Calculated properties

We ran r2SCAN on HSE06 geometries on O on C's site next to a vacancy of Si in 4H-SiC (P63mc) (4H polytype, charge -1, spin 1/2, on the hexagonal site of C and the quasi-cubic site of Si, about C1 symmetry, nucleus: C with 3 Si at 1.78 to 1.79 Å, 3.37 Å from the atom with the most spin) (remark: in a test radical the isotropic part was over 25% off the all-electron value) and found that its isotropic ¹³C hyperfine coupling constant is 25.7 MHz and its dipolar ¹³C hyperfine coupling constant T (A∥ = a_iso + 2T) is 8.11 MHz.
When v_C in cubic diamond (C) (charge -2, spin 1, about C3v symmetry, nucleus: C with 3 C at 1.49 to 1.50 Å, with the most spin, mean of 3 alike) is calculated with PBEsol on HSE06 geometries (remark: not a gapped ground state in this method), the isotropic ¹³C hyperfine coupling constant is 98.8 MHz, the dipolar ¹³C hyperfine coupling constant T (A∥ = a_iso + 2T) is 22.0 MHz and the atomic spin population (Voronoi partitioning) is 0.422 electrons.